{"formula": "TaNb₂MoP₄", "sg": "P3m1", "xc": "mBEEF", "formation energy [eV/atom]": -0.8}
{"formula": "CuNb2Sb3", "sg": "P-4m2", "case": "-1.5% uniaxial strain along [001]", "xc": "DFT-r2SCAN", "remark": "without LO-TO splitting", "highest zone-center phonon frequency [cm-1]": 232}